Computed values

Calculations on a Ga atom (neighbours O at 1.88, 1.89, 1.95, 1.98 and 2.04 Å; nearest metal Ga at 2.84 Å; 3.56 Å from the defect) at an O vacancy (charge +1; the missing O was bonded to 3 Ga; nearest metals Ga at 1.8 Å, Ga at 1.8 Å, Ga at 1.9 Å, Ga at 3.4 Å and Ga at 3.5 Å) in amorphous form of Ga2O3 with HSE06 on r²SCAN geometries (remark: not checked against measurements; a learned potential made the glass; this method's Ga and In couplings were 30 to 70% too small in two measured radicals; the isotropic part lacks core polarization; this form is never the stable one in HSE06) yield an A_iso(⁶⁹Ga) of 30.9 MHz, a principal value of A(⁶⁹Ga) with the smallest magnitude of 28.8 MHz, a ⁶⁹Ga hyperfine coupling Ayy (intermediate-magnitude principal value) of 29.1 MHz and a principal ⁶⁹Ga HFCC (largest in magnitude) of 34.7 MHz.